{"formula": "m-zirconium(IV) oxide", "case": "F–Sc defect pair (F_O–Sc_Zr), charge +1, spin 1/2, on the O site with 3 Zr at a mean 2.09 Å, about C1 symmetry, nucleus: Zr with 7 O at 2.04 to 2.26 Å, 2.26 Å from the atom with the most spin", "xc": "r²SCAN on HSE06 geometries", "remark": "the isotropic part is numerically unsure by about 3 MHz; the isotropic part lacks core polarization; in a test radical the isotropic part was over 25% off the all-electron value", "a_iso(⁹¹Zr) [MHz]": 8.05}
{"formula": "HfZrO4", "sg": "Pc", "case": "F on O's site next to N on O's site, polar orthorhombic phase, Hf and Zr in alternate (001) planes, charge +1, spin 1/2, on the O site with 1 Hf and 2 Zr at a mean 2.11 Å and the O site with 2 Hf and 1 Zr at a mean 2.11 Å, about C1 symmetry, nucleus: Zr with 6 O at 2.03 to 2.30 Å and 1 N at 2.22 Å, 2.22 Å from the atom with the most spin", "xc": "HSE", "remark": "this charge is never the stable one; the isotropic part is numerically unsure by about 3 MHz; the isotropic part lacks core polarization", "a_iso(⁹¹Zr) [MHz]": 10.1}